1. tetragonal ZrS (P4/nmm): DFT-LDA electronic density of states near the Fermi level (within about 0.2 eV) 0.716 states/eV per atom, ⟨v_F⟩ 4.503 10⁵ m/s
2. tetragonal Fe5PtCoNi3 (P4mm), (001) in-plane biaxial strain of +1.6%: PBEsol+SOC electronic density of states near the Fermi level (within about 0.2 eV) 0.904 states/eV per atom, largest single-site spin moment (m_max) 2.691 Bohr magnetons, largest magnitude of the atomic orbital moment μ_L 0.087 Bohr magnetons
3. WRuNi2Ge2 (P4mm): HSE electronic density of states near the Fermi level (within about 0.2 eV) 0.227 states/eV per atom, degree of spin polarisation around E_F -0.46 %, largest single-site spin moment (m_max) 1.162 Bohr magnetons
4. orthorhombic TiWMoCo (Imm2), -0.5% strain applied along the [010] axis: r²SCAN electronic density of states near the Fermi level (within about 0.2 eV) 0.717 states/eV per atom, ⟨v_F⟩ 4.177 10⁵ m/s, degree of spin polarisation around E_F 21.81 %, largest single-site spin moment (m_max) 1.508 Bohr magnetons